Computed values

[HSE06 (partly with r2SCAN force constants) + T-matrix and Boltzmann transport] indium gallium zinc oxide (ZnInGaO4) (space group R3m), lanthanum replacing indium, ordered model, charge q = 0, n_def = 1×10²⁰ cm⁻³ (remark: the same calculation in r2SCAN missed its lab check; the real, disordered material conducts heat much less well): average inverse phonon lifetime due to defects at 0.5 THz = 0.0065 ns⁻¹, average inverse phonon lifetime due to defects at 1 THz = 0.12 ns⁻¹, average inverse phonon lifetime due to defects at 1.5 THz = 1.9 ns⁻¹, average inverse phonon lifetime due to defects at 2 THz = 30 ns⁻¹, average inverse phonon lifetime due to defects at 3 THz = 28 ns⁻¹, average inverse phonon lifetime due to defects at 4 THz = 45 ns⁻¹
[optB88-vdW//r2SCAN+rVV10] a-SiO2 (4.1 OH/nm²), reaction Mo(cht)(CO)3 → Mo(cht)(CO)2* + CO (Mo(cht)(CO)3 = tricarbonyl(cycloheptatriene)molybdenum) at a full inhibitor layer of (dimethylamino)trimethylsilane (bound by SiMe3(NMe2) + H* → SiC3H9* + C2H7N; 2.8 per nm²), 1.45 nm² supercell (remark: not checked against measurements; a spectator ligand has slipped on or left its metal; from a constrained structure, not a true saddle; one patch of a glass that a learned potential made; the slab has a lower form): ETS relative to the separated reactants = 2.18 eV, transition-state energy relative to the adsorbed state = 3.02 eV, inhibitor-induced shift in transition-state energy (inhibited minus uninhibited surface, each at its best site) = 1.77 eV